Simulation summary

With PBEsol, we obtain for Ga2Al2BAs5 [#1] (P1 configuration, 53% heteroatomic pairs) (remark: doubtful: it relaxed to a cell whose proportions differ from the given one's by over 8%) an energy relative to the Cm order with 58% unlike pairs of 0.143 meV/atom. Calculations on Ca2CoNi3P4 [#115] with r2SCAN yield a net moment of 0.16 μB per atom. Calculations on C6H22Br4N2Sn [#2] (at a pressure of 4 GPa) with rVV10 yield a calculated smallest direct gap of 3.814 eV. Calculations on Al2PAs [#31] with GFN1-xTB (tight binding) yield a volume of 21.4 Å³ per atom. With PBEsol, we obtain for Cd3ZnS2Te2 [#156] a volume of 27.6 Å³ per atom. Calculations on Ag12In3Sn [#123] with HSEsol yield a calculated band gap of 0.00 eV. Calculations on InScB2N4 [#121] with TASK yield a calculated band gap of 3.02 eV. With r2SCAN, we obtain for KAlSe2 [#140] ((001) in-plane biaxial strain of +1.2%) a volume of 26.8 Å³ per atom. Calculations on Ir3Co4 [#160] ([1-100] axis strained uniaxially by -1%) with PBEsol yield a density of states within about 0.2 eV of the Fermi level of 1.178 states/eV per atom, a spin polarisation near the Fermi level of -27.24 %, a largest spin moment on one atom of 1.768 μB, an energy relative to the unstrained cell of 1.913 meV/atom and a uniaxial stress, positive in tension of -4.936 GPa. With r2SCAN+SOC, we obtain for hcp cobalt [#194] a calculated band gap of 0.00 eV. When it is measured, the band gap is 0 eV (a metal, no gap). With HSE06, we obtain for TaRuFeIn [#216] a volume of 15.0 Å³ per atom. Calculations on Mg2AuAlTe4 [I-42m] with r2SCAN yield a hole mass (harmonic mean over directions) of 0.439 m_e, a shear modulus (Hill average) of 16.23 GPa, a Young's modulus (Hill average) of 43.50 GPa, an elastic constant C11 of 58.90 GPa and an elastic constant C12 of 39.06 GPa. With HSE06, we obtain for SrGaSiH [P3m1] (+2.4% biaxial strain in the (10-10) plane) a mean electron mass of 0.26 electron masses. With PBEsol, we obtain for La2Pt4InSi3 [P-4m2] a volume of 18.9 Å³ per atom. With EAM (force field), we obtain for FeCo2Ni [P4/mmm] (remark: without LO-TO splitting) a top optical phonon of 310 cm⁻¹. With HSE06, we obtain for rubidium tetrafluoroaurate [#123] a density of states within about 0.2 eV of the Fermi level of 0.091 states/eV per atom. With r2SCAN, we obtain for Lu2Co2O3Se2 [#139] (remark: not the ground state) a net moment of 0.67 μB per atom. Calculations on Zr6RuIn2 [P-62m] with LDA yield a volume of 20.7 Å³ per atom. Calculations on epsilon-iron monosilicide [#198] ((110) in-plane biaxial strain of -1.5%) with N12 yield an onset of strong absorption (10 per μm) of 0.311 eV, a reflectance at 589 nm of 47.39 %, a refractive index at 589 nm of 4.030, an extinction coefficient at 589 nm of 2.311, a refractive index at 193 nm of 3.063 and an extinction coefficient at 193 nm of 2.704. Calculations on Ga4C2SSe [#82] with r2SCAN yield an energy of formation of -0.24 eV per atom. With PBEsol, we obtain for CsSiS3 [#2] (remark: doubtful) a hole mass (harmonic mean over directions) of 1.475 m_e. With PBEsol, we obtain for Rb3O4F [#139] a volume of 19.8 Å³ per atom. Calculations on Zr3SSe3Te2 [P3m1] (+2.4% biaxial strain in the (0001) plane) with rev-vdW-DF2 yield a calculated band gap of 0.00 eV. With OFR2, we obtain for La2Pt3ZnSn4 [#115] ((001) in-plane biaxial strain of +3%) a density of states within about 0.2 eV of the Fermi level of 0.456 states/eV per atom.